Computed values

Task: estimate the r2SCAN+rVV10 result for a surface Pt atom (bonded to 9 Pt, and to C of the adsorbate; 0.2 Å above the adsorbate-free surface's top heavy atom) beside the adsorbed product of the step AlMe2* → AlMe* + Me* (earlier: AlMe3 monomer dissociates at its bond to Me) on adsorbate-free Pt (111) facet (coverage 0.94 × 10¹⁴ cm⁻²) (remark: one Me had left the Al atom beforehand, which the equation doesn't show; the program warned about the relaxation's electronic state; the product may have lower forms).
Answer: smallest bonded Pt–Pt distance 2.77 angstrom, max. Pt-Pt bond distance 2.94 angstrom and substrate–adsorbate bond distance d(Pt–C) 2.05 angstrom